Within r²SCAN, Ti on Si's site in NiSi (space group Pnma) (rich limits set by the pure elements or spontaneous vacancies, ignoring other compounds) (remark: not checked against measurements) is found to have a Ti impurity formation energy in the Ni-rich limit, referenced to bulk Ti of -0.41 eV and a Ti impurity formation energy in the Si-rich limit, referenced to bulk Ti of 0.54 eV. Within ωB97X-D3(BJ), the oxidative addition reaction Pt(CH3)2 + CH3CH2I → Pt(C2H5)(CH3)2I in the gas phase is found to have a Hirshfeld charge q_Pt in reactant 1 of 0.17 e, a r(C-I) for the reacting bond of reactant 2 of 2.13 Å, a BO_Mayer(C–I) of the reacting bond in reactant 2 of 1.03 and a q_Hirshfeld(C) at the reaction site in reactant 2 of -0.08 e. Within ωB97X-D3(BJ), the reactant complex of the gas-phase reaction Hf(CH3O)3Cp + HOSiH2OSiH2OH → Hf(OSiH2OSiH2OH)(CH3O)3 + CpH (singlet; path: direct proton transfer from the second OH; second reactant: a molecular model of a pair of neighbouring silanols; surface modeled: silica) is found to have a ΔS with respect to the free reactants at 298 K and 1 bar of -265.9 J/(mol K), an additional inter-reactant Hf–O bond distance of 2.31 Å, a Mayer bond order (MBO) of the additional Hf–O bond linking the reactants of 0.38, an additional inter-reactant O–Si bond distance of 1.93 Å, a Mayer bond order (MBO) of the additional O–Si bond linking the reactants of 0.54 and a Hirshfeld group charge Q of the atoms originating from the first reactant of 0.00 e. gaseous V(SiH3)2 (name: bis(silyl)vanadium) was studied in ωB97M-V//ωB97X-D3(BJ) (remark: not checked against measurements), where its adiabatic IE with rearrangement upon ionization equals 5.89 eV. The reaction Si3H8(g) + H* → SiH3* + Si2H6(g) (exchange with a surface group; the molecule's Si atom gives one of its own H atoms to the leaving group, and takes the surface's) at a surface Ge atom on Ge(001)-(2×1):H (2.56 nm² cell) was studied in transition-state theory on rev-vdW-DF2//r2SCAN+rVV10 (remark: not checked against measurements; a higher saddle may lie on the way), where its log rate (base 10, s⁻¹ per free site) with the gas at 1 Torr as the initial state, at 300 °C equals -10.6, its log rate (base 10, s⁻¹ per free site) with the gas at 1 Torr as the initial state, at 400 °C equals -8.9, its log rate (base 10, s⁻¹ per free site) with the gas at 1 Torr as the initial state, at 500 °C equals -7.5, its log10 k (s⁻¹) for barrier crossing from the adsorbed state, 300 °C equals -2.0, its log10 k (s⁻¹) for barrier crossing from the adsorbed state, 400 °C equals 0.2 and its log10 k (s⁻¹) for barrier crossing from the adsorbed state, 500 °C equals 1.8. Al-terminated θ-CuAl2(001) with one adsorbed H atom per cell (144 Å² surface cell) was studied in PBEsol + Boltzmann transport (remark: the same calculation in r2SCAN missed its lab check on pure metals), where its surface diffuseness 1 − p (0 = fully specular) equals 0.218, its thickness-normalized surface resistivity contribution, Δρ·t per surface, thick film equals 4.15 μΩ cm nm, its σ_diff per defect equals 6.6 Å² and its defect-induced increase in the resistivity-thickness product, scaled to a defect density of 1 nm⁻² equals 1.26 μΩ cm nm. aqueous [Mn(SO4)(H2O)5] (octahedral, sextet, ligand bound by 1 sulfuryl O; ligand, in any protonation state: sulfate) was studied in ωB97M-V/SMD//B3LYP-D4 with 12 explicit outer waters, where its sum of IAO charges on the outer-shell water molecules equals 0.17 e. a rutile TiO2 supercell (12 formula units) containing 1 oxygen vacancy and 2 Y substituting for Ti (lowest arrangement found, stress-free, space group P1, the ideal rutile cell's axes a ≤ b) was studied in PBEsol on r2SCAN+rVV10 geometries (remark: this method missed its lab check; the rutile cell can't hold a distortion that may lower it), where its optical dielectric constant along the a axis equals 5.80, its ε_∞ along b equals 5.83 and its ε^∞_cc equals 6.45. interstitial H in amorphous InGaZnO4 of low density (5.53 g/cm³) (charge -1, as a hydroxyl whose O is bonded to Zn at 1.94 Å, Zn at 2.12 Å, In at 2.32 Å, with the next O 1.77 Å from H) was studied in r²SCAN (remark: a learned potential made the glass; this method's wavenumbers just missed their lab check), where its harmonic O-H stretching frequency equals 3178 cm⁻¹, its d_O-H equals 0.995 Å and its Bader atomic charge of H equals 0.61 e. Within rev-vdW-DF2//r2SCAN+rVV10, the reaction P(SiH3)3(g) → P(SiH3)2* + SiH3* (dissociative adsorption; the two halves go to the two atoms of one dimer) at whichever two nearby dimer atoms give the lowest path (bare Si and bare Si) on adsorbate-free Si(001)-(2×1) (2.36 nm² cell) (remark: not checked against measurements) is found to have a pre-reaction adsorption energy, negative when bound of -1.63 eV, an E(product) − E(separated reactants) of -2.47 eV and a product energy referenced to the separated reactants, at the energetically preferred site found of -2.67 eV. Within harmonic transition-state theory on optB88-vdW//rev-vdW-DF2, the reaction Rh(Me-amd)(CO)2* → Rh(Me-amd)(CO)* + CO* on Al/Rh-terminated RhAl(110) (Me-amd: N,N'-dimethylacetamidinate) (remark: the same calculation in rev-vdW-DF2 missed its lab check on barriers) is found to have a log10 of the forward rate constant in s⁻¹ at 200 °C of 8.0, a log10 of the forward rate constant in s⁻¹ at 300 °C of 9.0, a log10 of the forward rate constant in s⁻¹ at 400 °C of 9.7, a log10 of the site-normalized backward rate constant in s⁻¹ at unit coverages, 300 °C of 3.1 and a log10 of the reactive sticking coefficient at 300 °C of 0.0. Within rev-vdW-DF2, Al(dmap)I2 adsorbed on Al/Ni-terminated NiAl(110) (dmap: 1-dimethylamino-2-propoxide) (remark: a bond is so stretched that an adsorbate may be little more than its pieces; some starts fell apart, so it may be short-lived) is found to have an adsorption-induced change in zero-point energy of -0.01 eV, a Bader charge on the adsorbate (net) of -0.37 e, a ΔΦ_ads at an area of 1.64 nm² per adsorbate of -0.79 eV and a highest-frequency harmonic mode of the adsorbate of 3056 cm⁻¹. Within r2SCAN+rVV10, one Rh atom on free-standing graphene with a divacancy whose 4 rim atoms each carry one H (at the transition state for passing through) is found to have an E_def(sheet) of 1.72 eV. gaseous WHCl3⁺ (doublet, cation of: trichlorohydridotungsten) was studied in ωB97X-D3(BJ), where its Hirshfeld charge on W equals 0.69 e, its Hirshfeld charge on H equals 0.00 e, its lowest Hirshfeld partial charge on any Cl atom equals 0.07 e, its most positive Hirshfeld charge on a single Cl atom equals 0.12 e, its Hirshfeld spin density on W equals 0.78 and its Hirshfeld spin density on H equals 0.01. a single water molecule incorporated molecularly or as two hydroxyl groups in amorphous indium gallium zinc oxide (In:Ga:Zn = 5:1:3) (at a site beside a void where it rests at charge 0 as two hydroxyls, with O bonded to In at 2.15 Å, In at 2.31 Å, and O bonded to Zn at 2.25 Å, In at 2.35 Å, In at 2.42 Å) was studied in HISS (remark: a learned potential made the glass; not checked against measurements, and a related check on crystals missed; one site in one model; includes a lasting rearrangement of the glass), where its energy change on splitting the molecule into two hydroxyl groups equals -1.24 eV. Within binary-encounter-Bethe (BEB) theory on Hartree-Fock orbitals with an ωB97M-V threshold, gaseous MoFCl3 (name: trichlorofluoromolybdenum) (remark: not checked against measurements; Hartree-Fock's electronic state may differ from DFT's) is found to have a total EI cross section (70 eV) of 13.4 Å², a total EI cross section (100 eV) of 13.2 Å², a total EI cross section (200 eV) of 10.7 Å², a total EI cross section (500 eV) of 6.42 Å² and a total EI cross section (1000 eV) of 3.92 Å².